When GeTaW2 in C2/m, No. 12 is calculated with DFT-r2SCAN, the crystallographic density Dx is 15.94 g/cc, the energy above the convex hull of competing phases is 89 meV atom⁻¹, the cohesive energy of the solid is 7.02 eV/atom and the DOS(EF) is 0.32 per eV per atom. When BaHfSe3 in Pnma, No. 62 is calculated with r2SCAN+rVV10, the heat of formation is -1.9 eV/atom. We ran r2SCAN+rVV10 on a (001) slab of PtSe3Sn in Pnma, No. 62 and found that its γ_surf is 0.3 J m-2. We ran r2SCAN+rVV10 on a (301) slab of InSe in I4_1/a, No. 88 and found that its γ_surf is 0.2 J m-2.